## CuMn2GeS4 [I-42m]
r²SCAN results
mean net atomic charge of Cu from Bader analysis: 0.56 e
mean net atomic charge of Mn from Bader analysis: 1.20 e
mean net atomic charge of Ge from Bader analysis: 1.07 e
mean net atomic charge of S from Bader analysis: -1.00 e

## HoMgSn [I4/mmm]
r²SCAN results
mean net atomic charge of Ho from Bader analysis: 1.42 e
mean net atomic charge of Mg from Bader analysis: 1.17 e
mean net atomic charge of Sn from Bader analysis: -2.55 e

## Ca6HfO8 [Fm-3m]
r²SCAN results
mean net atomic charge of Ca from Bader analysis: 1.55 e
mean net atomic charge of Hf from Bader analysis: 2.60 e
mean net atomic charge of O from Bader analysis: -1.48 e

## Sc2Ge [P4/nmm]
r²SCAN results
mean net atomic charge of Sc from Bader analysis: 1.15 e
mean net atomic charge of Ge from Bader analysis: -2.29 e

## RbVOF3 [Pbam]
r²SCAN+U results
mean net atomic charge of Rb from Bader analysis: 0.92 e
mean net atomic charge of V from Bader analysis: 2.23 e
mean net atomic charge of O from Bader analysis: -0.87 e
mean net atomic charge of F from Bader analysis: -0.76 e

## Mg3Ag2Zn9 [Immm]
r²SCAN results
mean net atomic charge of Mg from Bader analysis: 1.56 e
mean net atomic charge of Ag from Bader analysis: -0.64 e
mean net atomic charge of Zn from Bader analysis: -0.38 e

## Sr2Au2Al3 [C2/m]
r²SCAN results
mean net atomic charge of Sr from Bader analysis: 1.31 e
mean net atomic charge of Au from Bader analysis: -2.66 e
mean net atomic charge of Al from Bader analysis: 0.90 e

## Ti2NiRu [P4/mmm]
r²SCAN results
mean net atomic charge of Ti from Bader analysis: 1.38 e
mean net atomic charge of Ni from Bader analysis: -1.09 e
mean net atomic charge of Ru from Bader analysis: -1.67 e